Computed values

Calculations on MnCo4Al5 (space group P4/mmm, #123) with MACE-MPA-0 (machine-learned potential) (remark: without LO-TO splitting) yield an ω_max(Γ) of 367 cm-1.
Calculations on a neutral Ta vacancy (site 1 of 3) in Ti5Ta3C4 (space group Cm) (24-atom cell, from the pure elements) with DFT-PBEsol yield an E_f of 4.38 eV.